Calculated properties

[r2SCAN] Ni₃PdSi₄(012) surface [P2₁/m, No. 11] (remark: on (012), with the saddle 0.16 eV below the gas): barrier to splitting gaseous H2O in r2SCAN = 0.00 eV